First-principles data

Formula  Space group  Case  Method  Remark  Surface energy [J/m2]
rock-salt SnTe  Fm-3m  (001) surface, 9.4 Å film  LDA  doubtful: it includes the strain energy of another functional's geometry  0.3
(001)-oriented C54 Ge$_{2}$Ti surface  Fddd, no. 70  11.0 Å thick film  revPBE  doubtful: it includes the strain energy of another functional's geometry  1.4